First-principles data

In1 S2 Ta1 in P6_3/mmc, #194 by r2SCAN+rVV10 => mean atomic volume 20 Å³/atom
I7 Nb2 in C2, #5 by r2SCAN+rVV10 => mean atomic volume 36 Å³/atom
BaNi4Se6 in C2/m by r²SCAN => mean atomic volume 22 Å³/atom
I1 In1 S3 Ta1 in P2_1/m, #11 by r2SCAN+rVV10 => mean atomic volume 25 Å³/atom